Within r2SCAN-D4//ωB97X-D3(BJ), gaseous GeMeF (name: fluoro(methyl)germanium) (remark: not checked against measurements) is found to have a vertical ionization energy of 9.14 eV, an adiabatic ionization energy of 8.88 eV, a vertical electron affinity of 0.65 eV, an adiabatic electron affinity of 0.77 eV and an anion vertical detachment energy of 0.87 eV. TiBr₄ adsorbed on the fluorinated α-Al₂O₃(0001) surface with a bridging F density of 15.3 nm⁻² (0.73 intact molecules per nm²) was studied in r2SCAN+rVV10, where its shortest nonbonded distance from adsorbate Br to surface F equals 3.39 Å and its largest change in Br-Ti bond length on adsorption equals 0.002 Å. Within r2SCAN+rVV10, a neutral Mg atom on Ga's site in clean (112̄0) surface of GaN (lateral cell area of 1.14 nm²) is found to have a mean length of the Mg atom's bonds to the host (in the top atomic layer) of 2.02 Å, a mean length of the Mg atom's bonds to the host (in the second atomic layer) of 2.04 Å, a mean length of the Mg atom's bonds to the host (in the third atomic layer) of 2.05 Å, a mean length of the Mg atom's bonds to the host (in the fourth atomic layer) of 2.04 Å and a mean length of the Mg atom's bonds to the host (in the fifth atomic layer) of 2.04 Å. Within ωB97X-D3(BJ), gaseous BiI⁺ (doublet, cation of: bismuth monoiodide) is found to have a zero-point energy of 0.015 eV and a harmonic wavenumber of 240 cm-1. Within RPBE, interstitial Cl in Cu2Al3 (space group P-3m1) (remark: not checked against measurements) is found to have a formation energy relative to that of Cl's most stable site (extreme Cu-rich limit, where a native defect costs no energy) of 0.81 eV, a formation energy relative to that of Cl's most stable site (extreme Al-rich limit, where a native defect costs no energy) of 1.13 eV and a formation energy relative to that of Cl's most stable site (chemical potentials midway between their two extremes) of 0.97 eV. Within r2SCAN+rVV10, acetic acid adsorbed on Si(100)-(2×1), with one Cl on each dimer atom (coverage 0.85 per nm², intact) is found to have a shortest nonbonded distance from adsorbate O to surface Si of 3.04 Å, a largest change in C-O bond length on adsorption of -0.019 Å, a largest change in O-H bond length on adsorption of 0.003 Å and a largest change in C-C bond length on adsorption of -0.003 Å. the surface reaction CH₃N(CH₃)CHO_ads → CH₃N(CH₃)CO_ads + H_ads on single-crystal Cu(111) was studied in r2SCAN+rVV10//rev-vdW-DF2 (remark: not checked against measurements), where its reaction energy (each species adsorbed separately) equals 0.22 eV. the breakup of a C6 chain into CCCCC and atomic carbon (all adsorbed) on the (321) face of molybdenum (chain-C6: a chain of bare carbon atoms) was studied in harmonic transition-state theory on rev-vdW-DF2 (remark: this method missed its lab check on barriers), where its log10 of the forward rate constant in s⁻¹ (200 °C) equals 1.1, its log10 of the forward rate constant in s⁻¹ (300 °C) equals 3.1, its log10 of the forward rate constant in s⁻¹ (400 °C) equals 4.6 and its log10 of the backward rate constant in s⁻¹ (300 °C, per site at unit coverages) equals 0.3.